DFT results

elementary step MoO(OH)Cl2* → MoOCl2* + OH* over the Si termination of hexagonal MoSi2(10-11); rev-vdW-DF2; Mo-O separation at the saddle point for the dissociating bond 2.93 angstrom; ν_imag of the transition state (magnitude, slab frozen) 55 cm⁻¹; q_Bader(ads) at the TS -2.05 e; zero-point vibrational energy correction to the forward reaction barrier -0.02 eV
MoO(CH2CHCH2)(a) → Mo(CH2CHCH2)(a) + O(a) on the Mo(321) facet; rev-vdW-DF2; Mo-O separation at the saddle point for the dissociating bond 2.44 angstrom; ν_imag of the transition state (magnitude, slab frozen) 29 cm⁻¹; q_Bader(ads) at the TS -1.86 e; zero-point vibrational energy correction to the forward reaction barrier -0.05 eV
MoO(OH)(ad) → Mo(OH)(ad) + O(ad) on β-Mo2N(001) (Mo/N-terminated); rev-vdW-DF2; Mo-O separation at the saddle point for the dissociating bond 2.82 angstrom; ν_imag of the transition state (magnitude, slab frozen) 75 cm⁻¹; q_Bader(ads) at the TS -0.70 e; zero-point vibrational energy correction to the forward reaction barrier -0.05 eV
the reaction Mo(OH)Cl4* → MoCl4* + OH* on Si-terminated Mo3Si(110); rev-vdW-DF2; Mo-O separation at the saddle point for the dissociating bond 3.07 angstrom; ν_imag of the transition state (magnitude, slab frozen) 103 cm⁻¹; q_Bader(ads) at the TS -1.92 e; zero-point vibrational energy correction to the forward reaction barrier -0.03 eV
MoOCl2(ads) → MoCl2(ads) + O(ads) on Si-terminated Mo5Si3(110); rev-vdW-DF2; Mo-O separation at the saddle point for the dissociating bond 2.44 angstrom; ν_imag of the transition state (magnitude, slab frozen) 246 cm⁻¹; q_Bader(ads) at the TS -2.05 e; zero-point vibrational energy correction to the forward reaction barrier -0.04 eV